ordered NaCd0.5Zn0.5F3 [Fm-3m, #225]
functional: optB88-vdW
mean atomic volume: 15.0 Å3/atom

Pt-Ag-Au compound Pt6AgAu [P4/mmm, #123], +1.5% biaxial strain parallel to (001)
functional: r2SCAN-L
DOS near EF (about ±0.2 eV): 0.957 states/eV per atom
mean in-plane stress (negative in compression): 2.434 GPa